Calculations on a surface Hf atom (bonded to 5 O, and to 2 O of the adsorbate; 0.8 Å below the adsorbate-free surface's top heavy atom) beside reacted Si(OEt)4 (split into C6H15O3Si (on Hf and O) and C2H5O (on Hf)) on clean (001) face of HfO2 in the monoclinic phase (adsorption density 0.95 nm⁻²) with r2SCAN+rVV10 (remark: the surface is metastable, as it has a lower form; other products may be lower) yield a smallest bond length d(Hf–O) of 1.97 Å, a maximum Hf–O bond length of 2.60 Å, a shortest Hf–O_ads bond distance of 2.03 Å and a largest Hf(surface)–O(adsorbate) bond distance of 2.68 Å.

Calculations on the etch step (*Ge)2(*SiCl)SiCl + Cl(g) → (*Ge)(*SiCl)SiCl2 + *Ge• (Cl• breaking the Si-Ge back bond, from the Si side; Ge in place of two of the site's Si neighbours) on Si(100)-(2×1), with one Cl on each dimer atom (1.18 nm² cell) with rev-vdW-DF2//r2SCAN+rVV10 (remark: r2SCAN+rVV10 missed its lab check on barriers; semilocal DFT tends to lower or remove radicals' barriers; the saddle covers only part of the step; the saddle may be that of another motion) yield an activation energy from the adsorbed state of 0.02 eV and a maximum energy climb along the reaction path, from any state to a later one of 0.05 eV.

With rev-vdW-DF2, we obtain for the HCHO* → CH2* + O* step on ruthenium(0001) carrying 3.1 preadsorbed N,N'-dimethylacetamidinate (Me-amd) ligands per nm² (1.59 nm² cell, Me-amd: N,N'-dimethylacetamidinate) (remark: this method missed its lab check on clean surfaces' barriers; the clean surface's cell may differ in width) a difference in gas-referenced transition-state energy between the covered and clean surfaces (covered − clean) of 0.25 eV.

With r2SCAN+rVV10, we obtain for the band of the O-H stretch of hydrogen-bonded OH bonded to Hf and Si (the lower in wavenumber of 2 such; one mode per cell) at the reacting site after the step O-H* + HfCl4 → O-HfCl3* + HCl on α-quartz SiO2(10-10) with 7.6 vicinal silanols per nm² (lateral cell size 1.3 nm²) (remark: such values missed their lab check in r2SCAN+rVV10; the product may have lower forms; rough for a hydrogen-bonded group) an anharmonic frequency (Morse estimate) of 3120 cm⁻¹.